Formula  Space group  Case  Functional  Electron affinity [eV]
InGaAlP3  Imm2  (010) face, 7.9 Å film  r2SCAN  4.08
LiP5  Pna21  (100) face, 15.7 Å film  PBE  3.80
GaAlNAs  R3m  (11-20) face, 3.5 Å film  LDA  3.43
molybdenum disulfide (MoS2)  -  two-dimensional (2D) nanosheet  PBE  4.28